1. m-HfO2, complex formed by substitutional lutetium on the hafnium site and substitutional tantalum on the hafnium site, charge -1, spin 1/2, about C1 symmetry, nucleus: O with 3 Hf at 2.11 to 2.27 Å and 1 Ta at 2.20 Å, 2.2 Å from the atom with the most spin: HSE (remark: the sign means little, as η is near 1) eQV_zz/h at the ¹⁷O nucleus 1.11 MHz, asymmetry parameter η 0.99
2. tetragonal SrTiO3, substitutional molybdenum on the titanium site, charge 0, spin 1, about C4h symmetry, nucleus: O with 1 Ti at 1.88 Å, 1 Mo at 2.02 Å and 4 Sr at 2.78 to 2.80 Å, 2.02 Å from the atom with the most spin, mean of 2 alike: r2SCAN on HSE06 geometries (remark: some of the distortion may be the host's own) eQV_zz/h at the ¹⁷O nucleus -1.37 MHz, net unpaired spin inside the atomic Voronoi polyhedron 0.050 electrons
3. monoclinic ZrO2, complex formed by substitutional gallium on the zirconium site and substitutional nitrogen on the oxygen site, charge +3, spin 1/2, on the O site with 3 Zr at a mean 2.09 Å, about C1 symmetry, nucleus: O with 1 N at 1.29 Å and 2 Zr at 2.18 to 2.43 Å, 1.29 Å from the atom with the most spin: r2SCAN on HSE06 geometries eQV_zz/h at the ¹⁷O nucleus -11.5 MHz, net unpaired spin inside the atomic Voronoi polyhedron 0.238 electrons
4. MgO (magnesium oxide), complex formed by substitutional titanium on the magnesium site and a magnesium vacancy, charge -2, spin 1, about C2v symmetry, nucleus: O with 6 Mg at 2.07 to 2.18 Å, 4.7 Å from the atom with the most spin, mean of 4 alike: r2SCAN on HSE06 geometries eQV_zz/h at the ¹⁷O nucleus 0.26 MHz, net unpaired spin inside the atomic Voronoi polyhedron 0.001 electrons
5. rutile (TiO2), oxygen vacancy, charge 0, spin 1, about C1 symmetry, nucleus: O with 3 Ti at 1.88 to 1.98 Å, 8.35 Å from the atom with the most spin: PBEsol on HSE06 geometries (remark: the sign means little, as η is near 1) eQV_zz/h at the ¹⁷O nucleus 0.82 MHz
6. β-Ga2O3 (#12), complex formed by substitutional calcium on the gallium site and an oxygen vacancy, charge +2, spin 1/2, on the Ga site with 4 O at a mean 1.84 Å and the O site with 3 Ga at a mean 1.91 Å, about C1 symmetry, nucleus: O with 3 Ga at 1.86 to 1.90 Å, 2.89 Å from the atom with the most spin: r2SCAN on HSE06 geometries eQV_zz/h at the ¹⁷O nucleus 5.63 MHz, net unpaired spin inside the atomic Voronoi polyhedron 0.035 electrons
7. HfZrO4 (Pc), Mn on Hf's site, polar orthorhombic phase, Hf and Zr in alternate (001) planes, charge 0, spin 3/2, about C1 symmetry, nucleus: O with 1 Mn at 1.90 Å, 1 Hf at 2.07 Å and 1 Zr at 2.21 Å, 1.9 Å from the atom with the most spin: r2SCAN on HSE06 geometries eQV_zz/h at the ¹⁷O nucleus -4.71 MHz, net unpaired spin inside the atomic Voronoi polyhedron 0.001 electrons
8. α-Al2O3, substitutional niobium on the aluminum site, charge +1, spin 1/2, about C1 symmetry, nucleus: O with 3 Al at 1.86 to 1.99 Å and 1 Nb at 2.01 Å, 2.01 Å from the atom with the most spin: DD-PBE0 on HSE06 geometries (remark: the sign means little, as η is near 1) eQV_zz/h at the ¹⁷O nucleus 2.57 MHz
9. α-quartz SiO2, complex formed by substitutional zirconium on the silicon site and interstitial potassium, charge 0, spin 1/2, about C1 symmetry, nucleus: O with 2 Si at 1.62 Å, 3.31 Å from the atom with the most spin: r2SCAN on HSE06 geometries (remark: this charge is never the stable one) eQV_zz/h at the ¹⁷O nucleus -5.11 MHz, net unpaired spin inside the atomic Voronoi polyhedron 0.017 electrons
10. zircon (ZrSiO4), complex formed by substitutional lanthanum on the zirconium site and an oxygen vacancy, charge 0, spin 1/2, about Cs symmetry, nucleus: O with 1 Si at 1.61 Å and 2 Zr at 2.15 to 2.31 Å, 1.61 Å from the atom with the most spin, mean of 2 alike: r2SCAN on HSE06 geometries (remark: this charge is never the stable one) eQV_zz/h at the ¹⁷O nucleus -2.83 MHz, net unpaired spin inside the atomic Voronoi polyhedron 0.059 electrons
11. cubic Y2O3, complex formed by substitutional aluminum on the yttrium site and substitutional silicon on the yttrium site, charge 0, spin 1/2, on the Y site with 6 O at a mean 2.28 Å and the Y site with 6 O at a mean 2.28 Å, about C1 symmetry, nucleus: O with 4 Y at 2.22 to 2.30 Å, 4.18 Å from the atom with the most spin: HSE (remark: this charge is never the stable one; the sign means little, as η is near 1) eQV_zz/h at the ¹⁷O nucleus -0.76 MHz, asymmetry parameter η 0.97
12. hafnon (HfSiO4), complex formed by substitutional boron on the silicon site and substitutional yttrium on the hafnium site, charge -1, spin 1/2, about Cs symmetry, nucleus: O with 1 B at 1.49 Å and 2 Hf at 2.21 to 2.45 Å, 2.04 Å from the atom with the most spin: DD-PBE0 on HSE06 geometries (remark: the sign means little, as η is near 1) eQV_zz/h at the ¹⁷O nucleus 9.08 MHz
13. alpha-quartz GeO2, complex formed by substitutional fluorine on the oxygen site and substitutional hafnium on the germanium site, charge 0, spin 1/2, about C1 symmetry, nucleus: O with 2 Ge at 1.74 to 1.75 Å, 3.37 Å from the atom with the most spin: r2SCAN on HSE06 geometries (remark: this charge is never the stable one) eQV_zz/h at the ¹⁷O nucleus -6.95 MHz, net unpaired spin inside the atomic Voronoi polyhedron 0.016 electrons
14. tetragonal rutile SnO2, substitutional copper on the tin site, charge 0, spin 3/2, about C2v symmetry, nucleus: O with 1 Cu at 2.08 Å and 2 Sn at 2.22 Å, 2.08 Å from the atom with the most spin: r2SCAN on HSE06 geometries (remark: the ground state is unsure) eQV_zz/h at the ¹⁷O nucleus -7.61 MHz, net unpaired spin inside the atomic Voronoi polyhedron 0.771 electrons